Within rev-vdW-DF2, an ordered monolayer of the amine C12H27N (R-NH2 → RNH2*, R = dodecyl) on bare CoSi2(111), ending in a Si-Co-Si trilayer (4.1 molecules per nm², 2 per cell) (remark: this kind of calculation missed its lab check; such tilts were far too large; not every molecule is bonded to the surface) is found to have a mean tilt angle θ of the tails relative to the surface normal of 42 deg.
An ordered monolayer of the carboxylic acid C9H18O2 (R-COOH → RCOO* + H*, R = octyl, H* on a surface anion) on bare tetragonal SrTiO3(001), SrO-ended (4.95 × 10¹⁴ molecules/cm², 3 per cell) was studied in rev-vdW-DF2 (remark: this kind of calculation missed its lab check; such tilts were far too large), where its mean tilt angle θ of the tails relative to the surface normal equals 31 deg.
Within rev-vdW-DF2, an ordered monolayer of the phosphonic acid C6H2F5O3P (R-PO(OH)2 → RPO3H* + ½ H2, R = pentafluorophenyl) on bare Ir(111) (3.93 molecules per nm², 2 per cell) (remark: this kind of calculation missed its lab check; such tilts were far too large) is found to have a mean tilt angle θ of the tails relative to the surface normal of 14 deg.
An ordered monolayer of the carboxylic acid C12H22O2 (R-COOH → RCOO* + ½ H2, R = undec-10-enyl) on bare Mo(110) (4.09 molecules per nm², 2 per cell) was studied in rev-vdW-DF2 (remark: this kind of calculation missed its lab check; such tilts were far too large; a carboxylate has bent over, and binds through its carbon too), where its mean tilt angle θ of the tails relative to the surface normal equals 45 deg.
Within rev-vdW-DF2, an ordered monolayer of the sulfonic acid C8H18O3S (R-SO3H → RSO3* + ½ H2, R = octyl) on Ta(110) (clean surface) (3.72 × 10¹⁴ molecules/cm², 2 per cell) (remark: this kind of calculation missed its lab check; such tilts were far too large) is found to have a mean tilt angle θ of the tails relative to the surface normal of 47.5 deg.
An ordered monolayer of the alkyne C6H10 (R-C≡CH → RCC* + ½ H2, R = butyl) on Al(111) (clean surface) (4.15 × 10¹⁴ molecules/cm², 2 per cell) was studied in rev-vdW-DF2 (remark: this kind of calculation missed its lab check; such tilts were far too large), where its mean tilt angle θ of the tails relative to the surface normal equals 67.5 deg.
Within rev-vdW-DF2, an ordered monolayer of the alcohol C12H26O (R-OH → RO* + ½ H2, R = dodecyl) on Rh(111) (clean surface) (4.6 × 10¹⁴ molecules/cm², 2 per cell) (remark: this kind of calculation missed its lab check; such tilts were far too large) is found to have a mean tilt angle θ of the tails relative to the surface normal of 38.5 deg.
An ordered monolayer of the thiol C6H5F9S (R-SH → RS* + H*, R = 1H,1H,2H,2H-perfluorohexyl, H* on a surface anion) on clean monoclinic ZrO$_{2}$($\bar{1}$11) (3.38 × 10¹⁴ molecules/cm², 3 per cell) was studied in rev-vdW-DF2 (remark: this kind of calculation missed its lab check; such tilts were far too large; protons moved, so the layer isn't quite the equation's product), where its mean tilt angle θ of the tails relative to the surface normal equals 40 deg.
An ordered monolayer of the aminosilane C14H16F17NSi (O-H* + R-SiMe2(NMe2) → O-SiMe2R* + HNMe2, R = 1H,1H,2H,2H-perfluorodecyl) on Si(111), with one OH on each top Si atom (3.13 × 10¹⁴ molecules/cm², 2 per cell) was studied in rev-vdW-DF2 (remark: this kind of calculation missed its lab check; such tilts were far too large), where its mean tilt angle θ of the tails relative to the surface normal equals 30.5 deg.
Within rev-vdW-DF2, an ordered monolayer of the carboxylic acid C13H26O2 (R-COOH → RCOO* + H*, R = dodecyl, H* on a surface anion) on adsorbate-free hexagonal-phase La$_{2}$O$_{3}$(0001) (3.74 × 10¹⁴ molecules/cm², 2 per cell) (remark: this kind of calculation missed its lab check; such tilts were far too large; includes a rearrangement of the surface) is found to have a mean tilt angle θ of the tails relative to the surface normal of 52 deg.
An ordered monolayer of the carboxylic acid C7H6O2 (R-COOH → RCOO* + ½ H2, R = phenyl) on unmodified RuAl (110) surface (3.99 × 10¹⁴ molecules/cm², 2 per cell) was studied in rev-vdW-DF2 (remark: this kind of calculation missed its lab check; r2SCAN+rVV10's magnetism here may be an artefact; such tilts were far too large), where its mean tilt angle θ of the tails relative to the surface normal equals 9 deg.
An ordered monolayer of the carboxylic acid C12H24O2 (R-COOH → RCOO* + H*, R = undecyl, H* on a surface anion) on unmodified GaN (10$\bar{1}$0) surface (2.43 × 10¹⁴ molecules/cm², 2 per cell) was studied in rev-vdW-DF2 (remark: this kind of calculation missed its lab check; such tilts were far too large), where its mean tilt angle θ of the tails relative to the surface normal equals 66.5 deg.
An ordered monolayer of the amine C4H11N (R-NH2 → RNH2*, R = butyl) on bare α-Al2O3(1-102) (2.74 molecules per nm², 2 per cell) was studied in rev-vdW-DF2 (remark: this kind of calculation missed its lab check; such tilts were far too large), where its mean tilt angle θ of the tails relative to the surface normal equals 78.5 deg.
An ordered monolayer of the alcohol C10H5F17O (R-OH → RO* + ½ H2, R = 1H,1H,2H,2H-perfluorodecyl) on unmodified TiN (100) surface (3.2 × 10¹⁴ molecules/cm², 2 per cell) was studied in rev-vdW-DF2 (remark: this kind of calculation missed its lab check; such tilts were far too large), where its mean tilt angle θ of the tails relative to the surface normal equals 33 deg.
Within rev-vdW-DF2, an ordered monolayer of the thiol C7H8S (R-SH → RS* + H*, R = benzyl, H* on a surface anion) on unpassivated (110) face of rutile-structured TiO$_{2}$ (5.23 × 10¹⁴ molecules/cm², 2 per cell) (remark: this kind of calculation missed its lab check; sensitive to the slab's thickness; such tilts were far too large; not every molecule is bonded to the surface; protons moved, so the layer isn't quite the equation's product) is found to have a mean tilt angle θ of the tails relative to the surface normal of 12 deg.